## intermetallic BaIn6 (I4/mmm), slab: large
r2SCAN meta-GGA results
remark: +0.73 eV and +0.83 eV on other faces
difference in adsorption energies (H minus O) at the r²SCAN level: -0.02 eV